InNbC2 (space group P6_3mc), N at the C position (next to 3 In and 1 Nb), 1 in 16
functional: GGA-PBE
computed widest gap near the Fermi level: 0.474 eV
computed gap between filled and empty levels: 0.000 eV